Simulation summary

DFT-PBEsol run on hexagonal barium monoaluminate in P6₃22, no. 182, As-on-O substitution (5-fold site), 1-in-24 replacement finished: cell spin magnetic moment = 1 μ_B, maximum local spin moment = 0.367 μ_B
PET-MAD-S 1.6+D3(BJ) (machine-learned potential) run on monoclinic ordered Hf₀.₅Zr₀.₅Se₂ in P2/m, no. 10 finished: bulk elastic modulus = 34 GPa
HISS+SOC run on triclinic antimony phosphide in P1̄, no. 2 finished: DOS near E_F (about ±0.2 eV) = 0.132 states/eV per atom
r2SCAN+rVV10 run on rhombohedral Mg₂PbMnO₆ in R3, no. 146, Ta-on-Pb substitution, 1-in-4 replacement finished: cell spin magnetic moment = 13 μ_B, maximum local spin moment = 2.926 μ_B
MACE-MPA-0 (machine-learned potential) run on SrTaNiAs2 in F222 finished: Voigt–Reuss–Hill shear modulus = 23.74 GPa, polycrystalline Young's modulus (Hill) = 64.10 GPa, single-crystal elastic constant C11 = 112.8 GPa, single-crystal elastic constant C12 = 58.14 GPa, single-crystal elastic constant C13 = 48.17 GPa, single-crystal elastic constant C33 = 108.4 GPa
r2SCAN+SOC run on ZrTiFe2 in P4/mmm (remark: doubtful: the average over energy may be far from the value at the Fermi level itself, and can even change the other way) finished: DOS near E_F (about ±0.4 eV) = 0.469 states/eV per atom
DFT-HSE06 run on tetragonal ordered Mg₀.₂Cd₀.₈S₀.₆Te₀.₄(100) surface in I4̄m2, no. 119, film thickness 4.3 Å finished: E_vac − E_CBM = 3.52 eV
DFT-r2SCAN run on rhombohedral B₅P₃AsSb in R3m, no. 160, Ge-on-P substitution (site 3 of 3), 1-in-12 replacement finished: cell length a = 3.349 angstrom, c = 41.37 angstrom, average distance from the impurity site to the 4 nearest atoms = 2.080 angstrom, change in average atomic volume = 0.585 %